Simulation summary

stannite Cu₂ZnGeS₄ by HSE06 => calculated smallest direct gap 1.765 eV [experiment: band gap = 2.25 eV (stannite, 300 K, direct)]
Ti₃S₄Se₂ in P3m1, no. 156, on the lattice of Hf3S4Se2 by GW (G0W0@HSE06) => calculated smallest direct gap 1.095 eV
2H-AlN by PBEsol => calculated smallest direct gap 4.076 eV [experiment: band gap = 6.1 eV]
TiO₂ in Pmn2₁, no. 31, on the lattice of HfO2 by DD-RSH-CAM+SOC => calculated smallest direct gap 4.264 eV [experiment: unstrained TiO2 (anatase, I41/amd): smallest direct gap = 3.5 eV]